We ran DFT (r2SCAN) on tetragonal Zr2TiSi2 (space group P4/mbm) and found that its mean Bader basin volume (Zr) is 15.6 Å³, its mean Bader basin volume (Ti) is 13.7 Å³ and its mean Bader basin volume (Si) is 21.9 Å³. We ran r2SCAN+U on BaPu(PO4)2 (space group C2/m) and found that its mean Bader basin volume (Ba) is 25.3 Å³, its mean Bader basin volume (Pu) is 16.4 Å³, its mean Bader basin volume (P) is 2.9 Å³ and its mean Bader basin volume (O) is 16.7 Å³. We ran r2SCAN+U on triclinic SrCa7Mn6Cr2O23 (space group P1) and found that its mean Bader basin volume (Sr) is 15.2 Å³, its mean Bader basin volume (Ca) is 11.2 Å³, its mean Bader basin volume (Mn) is 7.2 Å³, its mean Bader basin volume (Cr) is 7.2 Å³ and its mean Bader basin volume (O) is 12.0 Å³. We ran DFT (r2SCAN) on orthorhombic Li2CdSiO4 (space group Pnma) and found that its mean Bader basin volume (Li) is 3.0 Å³, its mean Bader basin volume (Cd) is 16.2 Å³, its mean Bader basin volume (Si) is 2.8 Å³ and its mean Bader basin volume (O) is 15.8 Å³. When NaCaY(SO4)3 (space group R3c) is calculated with DFT (r2SCAN), the mean Bader basin volume (Na) is 10.2 Å³, the mean Bader basin volume (Ca) is 11.8 Å³, the mean Bader basin volume (Y) is 12.9 Å³, the mean Bader basin volume (S) is 3.5 Å³ and the mean Bader basin volume (O) is 17.9 Å³. When orthorhombic Zr3Cu4Ge4 (space group Immm) is calculated with DFT (r2SCAN), the mean Bader basin volume (Zr) is 14.7 Å³, the mean Bader basin volume (Cu) is 13.3 Å³ and the mean Bader basin volume (Ge) is 18.9 Å³. When monoclinic C7H7BO3 (space group C2/c) is calculated with r2SCAN+rVV10, the mean Bader basin volume (C) is 10.5 Å³, the mean Bader basin volume (H) is 4.9 Å³, the mean Bader basin volume (B) is 2.0 Å³ and the mean Bader basin volume (O) is 18.7 Å³. When tetragonal BaY4Ag5 (space group P4/mmm) is calculated with DFT (r2SCAN), the mean Bader basin volume (Ba) is 28.7 Å³, the mean Bader basin volume (Y) is 17.3 Å³ and the mean Bader basin volume (Ag) is 31.3 Å³.